Calculated properties

* ordered Ga$_{0.5}$Al$_{1.5}$BN$_3$ (No. 8): GGA-PBE calculated widest gap near the Fermi level 4.038 eV, calculated gap between filled and empty levels 4.038 eV
* ordered Sn$_{0.5}$Si$_{0.5}$C (No. 186): PET-OMat-S (machine-learned potential) (remark: without LO-TO splitting) top optical phonon 865 cm⁻¹